compound	space group	system	functional	calculated electronic band gap [eV]
AuC₂GaTi₄	P6̄m2	-	AM05	0.00
B₂BaIr₂ (101) surface	I4/mmm	3.7-Å-thick slab	PBEsol	0.00
Cl₂HgO₂Pb₂ (010) surface	C2/m	5.8-Å-thick slab	sX-LDA	3.18
AgAl₃Cu (110) surface	I4mm	5.9-Å-thick slab	HSE06	0.00